DFT results

clean (001) surface of silicon with 2×1 periodicity, reaction BH3(g) → BH2* + H* (dissociative adsorption) at neighbouring atoms of two dimers in one row (bare Si and bare Si), periodic surface cell, 2.36 nm²
functional: r2SCAN+rVV10
remark: not checked against measurements
reactant adsorption energy (negative if bound): -2.19 eV
ΔE$_{rxn}$ from the separated reactants to the product, at the most favourable site found: -2.64 eV

monoclinic HfO$_2$, Hf-site Mo, charge -1, spin 3/2, about C1 symmetry, nucleus: O with 3 Hf at 2.08 to 2.13 Å, 2.69 Å from the atom with the most spin
functional: r2SCAN on HSE06 geometries
remark: in a test radical the isotropic part was over 25% off the all-electron value
¹⁷O A$_{iso}$: -12.5 MHz
¹⁷O dipolar hyperfine coupling T (A∥ = a$_{iso}$ + 2T): -1.92 MHz

low-density amorphous structure of InGaZnO$_4$ at 5.24 grams per cubic centimetre, Ga atom (neighbours O at 1.81, 1.84 and 1.87 Å; H at 1.62 Å; nearest metal Zn at 3.13 Å; 1.6 Å from the defect) at an O vacancy holding one H (charge +1; as H on metal; the missing O was bonded to 1 In, 1 Ga and 1 Zn; nearest metals Ga at 1.6 Å, Zn at 2.1 Å, In at 2.5 Å, Zn at 3.0 Å and In at 3.6 Å)
functional: LAK ΔSCF on r2SCAN geometries
remark: not checked against measurements; a learned potential made the glass; without the cell's charged background, about 0.2 eV higher per unit of positive charge
E$_B$(Ga 2p) − ⟨E$_B$(Ga 2p, defect-free film)⟩: 0.35 eV

gaseous Ta(O)H(OiPr)2, name: hydridodiisopropoxooxotantalum
functional: ωB97M-V//ωB97X-D3(BJ)
remark: the ion is at best metastable
Ta 5d character of the excess-electron orbital in the relaxed anion: 71 %
O 2p character of the excess-electron orbital in the relaxed anion: 12 %
Ta 6s character of the excess-electron orbital in the relaxed anion: 9 %
proportion of the added electron's orbital lying outside the occupied shells of the free atoms at the optimized anion geometry: 5 %
RMS radius of the excess-electron orbital in the relaxed anion: 1.7 angstrom

gaseous Co(nacnac)2, nacnac: N,N'-dimethyl-2,4-pentanediiminato
functional: ωB97M-V//PBE0-D3(BJ)
ΔE(BS doublet − quartet): 59.9 kJ/mol

CHCHCHCH(CH)O* + O* → CHCHCHCH(C)O* + OH* on Mo(111)
functional: RPBE//rev-vdW-DF2
E$_a$ relative to separately adsorbed reactants: 0.83 eV

gas-phase dissociation WCp(CO) → W(CO) + Cp
functional: B2GP-PLYP-D3(BJ)//ωB97X-D3(BJ)
remark: not checked against measurements; a ground state's spin is unsure
bond cleavage energy at 0 K: 4.80 eV

Ga-Zn-O in the amorphous phase (Ga:Zn at. ratio 1:5), Zn atom (bonded to 4 O at 1.93 to 2.08 Å), pristine, quenched model 2
functional: r2SCAN
remark: such values missed their lab check; a learned potential made the glass
⁶⁷Zn quadrupole coupling constant (C_Q): 18.5 MHz
EFG asymmetry parameter η: 0.43

the reaction tmm* → CH2CCH2* + CH2* on Cu(111), tmm: trimethylenemethane
functional: harmonic transition-state theory on r2SCAN+rVV10//rev-vdW-DF2
remark: the same calculation in rev-vdW-DF2 missed its lab check on barriers; the saddle has no imaginary mode on a rigid slab
log10 k$_{fwd}$ (s⁻¹) at 200 °C: -6.7
log10 k$_{fwd}$ (s⁻¹) at 300 °C: -3.3
log10 k$_{fwd}$ (s⁻¹) at 400 °C: -0.9
log10 of the reverse reaction rate per site in s⁻¹ at unit coverages and 300 °C: 10.1

CHC on Al/Sc-terminated Al$_3$Sc(111)
functional: rev-vdW-DF2
remark: this method missed its lab check
E$_{form}$ using CH$_4$ gas and H$_2$ gas as references: 2.96 eV

Os2Al3 (space group I4/mmm), Al on Os's site paired with one Os vacancy
functional: r2SCAN
remark: this method missed its lab check on diffusion in compounds; uses lower magnetic states in which it wasn't relaxed
migration barrier in the basal plane: 2.28 eV
sum of defect formation energy and basal-plane migration barrier, stoichiometric crystal at 300 °C: 5.15 eV
migration energy in the basal plane, referenced to the lowest-energy metastable state on the migration path: 2.06 eV

cubic InAs (indium arsenide) (space group F-43m)
functional: r2SCAN
length of lattice vector a: 6.110 angstrom
experiment: a = 6.05 Å (single crystal, 300 K)

surface reaction Al(CH$_3$O)(CH$_3$)$_2$_ads → Al(CH$_3$)$_2$_ads + CH$_3$O_ads on Al$_3$Ta(110), Al termination
functional: rev-vdW-DF2
remark: this method puts whole depositions too far uphill
reaction energy at infinite separation of the adsorbed species: 0.58 eV

first transition state in the aqueous cleavage of the Ga-N bond of [Ga(OH)3-NH2]⁻ (a cluster model of GaN in an alkali) by HF2⁻, 3 further explicit waters, etchant at 1 mol/L, a path on which the metal first binds the new group; at this point: Ga-F forms
functional: B3LYP-D4/C-PCM
remark: continuum solvation is poor at so high a charge
internuclear distance of the scissile Ga–N bond to the leaving group: 1.993 angstrom
imaginary frequency magnitude: 72 1/cm
Ga-F distance (forming bond): 2.651 angstrom
forming bond–leaving group bond angle: 78 °

gaseous AlEt2Cl, name: chlorodiethylaluminium
functional: ωB97M-V//ωB97X-D3(BJ)
ionisation energy (vertical): 9.44 eV
IP_ad: 8.79 eV

amorphous mixed oxide of indium, gallium and zinc in the atomic proportions 4:2:3, O atom (bonded to 2 In and 1 Zn at 1.93 to 2.07 Å), pristine, quenched model 5
functional: LAK on r2SCAN geometries
remark: such values missed their lab check; a learned potential made the glass; the sign means little, as η is near 1
¹⁷O NMR quadrupolar coupling parameter C_Q: 3.25 MHz